wurtzite GaN (P63mc), S on N's site next to Sc on Ga's site, charge +1, atom: S with 3 Ga at 2.25 to 2.26 Å and 1 Sc at 2.48 Å, part of the defect by PBEsol ΔSCF on r2SCAN geometries (remark: such values missed their lab check, which had only other elements) -> S 2p XPS chemical shift vs. S on the N site (q = +1) -0.24 eV
diamond-cubic germanium (Fd-3m), complex of substitutional bismuth and substitutional sulfur, at the measured lattice, charge -1, atom: S with 3 Ge at 2.27 to 2.84 Å, part of the defect by PBEsol ΔSCF on r2SCAN geometries (remark: such values missed their lab check, which had only other elements; one k-point can split like atoms by about 0.3 eV; less sure, as charge may have moved towards the hole) -> S 2p XPS chemical shift vs. S on the Ge site (q = 0) -0.91 eV